DFT results

crystal	symmetry	system	functional	remark	relative energy taking the C2/m atomic ordering with 38% unlike-species pairs as zero [meV/atom]
Ti5Cr2N7	C2/m	C2/m order with 33% unlike pairs	DFT (PBE)	doubtful: it includes the strain energy of another functional's geometry	-10.84